First-principles data

At the r2SCAN level, the (01-11) surface of Y2MgNi16 in R3m shows a surface energy γ of 2.03 J/m^2. According to r2SCAN, a (101)-oriented surface of LiNi4Zn8 in I4/mmm (spin-restricted) has a surface energy γ of 1.52 J/m^2. At the r2SCAN level, a (101)-oriented surface of CaAuIn in Pnma shows a surface energy γ of 0.76 J/m^2. At the r2SCAN level, a (112)-oriented surface of Zr3SiO8 in I-42m shows a surface energy γ of 1.54 J/m^2. At the r2SCAN level, a (001)-oriented surface of Ba2PdO3 in Immm shows a surface energy γ of 0.50 J/m^2. At the r2SCAN level, a (100)-oriented surface of TiMo7 in P4/mmm shows a surface energy γ of 2.96 J/m^2. At the r2SCAN level, a (10-11)-oriented surface of AlB2-type VB2 shows a surface energy γ of 2.15 J/m^2. According to r2SCAN, a (010)-oriented surface of TiMo3 in Immm has a surface energy γ of 2.84 J/m^2. At the r2SCAN level, a (10-12)-oriented surface of Mn5Si3-type Y5Si3 shows a surface energy γ of 1.18 J/m^2. At the r2SCAN level, a (001)-oriented surface of Zr3Ga5 in Cmcm shows a surface energy γ of 1.71 J/m^2. According to r2SCAN, the (100) surface of MnCo in Pm-3m has a surface energy γ of 2.32 J/m^2. According to r2SCAN, a (210)-oriented surface of Mn3FeP4 in Pm has a surface energy γ of 1.39 J/m^2. At the r2SCAN level, a (101)-oriented surface of KNbF6 in P42/mcm shows a surface energy γ of 0.18 J/m^2. According to r2SCAN, a (001)-oriented surface of Ti3ZnB4 in Pmmm has a surface energy γ of 2.10 J/m^2. According to r²SCAN+rVV10, the (110) surface of Al2SbAs in I-42d has a surface energy γ of 0.84 J/m^2. At the r²SCAN+U level, a (01-18)-oriented surface of CaNi4O8 in R-3m (remark: may be polar) shows a surface energy γ of 0.94 J/m^2.